Calculated properties

[PBE0-D3(BJ)/SMD//B3LYP-D4] the aqueous cleavage of the Ge-N bond of GeF3-NHGe(OH)3 (a cluster model of the oxidised surface of a nitride of Ge) by HCl, 3 further explicit waters, etchant at 1 mol/L, its parts already together, associative path (remark: this method missed its lab check; the change with temperature is unreliable; rough, as its top isn't a saddle): per-bond log10 TST rate (rate in s⁻¹) for 1 M preassociated etchant at T = 80 °C = 6.0
[ωB97M-V/C-PCM//B3LYP-D4] cleavage of the Si–C bond in Si(OH)3-CH3, a molecular model of low-k organosilicate glass, by the OH⁻ ion in water, 4 further explicit waters, etchant at 1 mol/L, associative path (remark: this method missed its lab check; the change with temperature is unreliable; B3LYP-D4 and ωB97M-V disagree, so the saddle may be misplaced): per-bond log10 TST rate (rate in s⁻¹) for 1 M etchant at T = 80 °C = -6.2